Computed values

Within DFT (r2SCAN), orthorhombic Y5C3As in Cmcm is found to have a ΔHf of -0.74 eV/atom.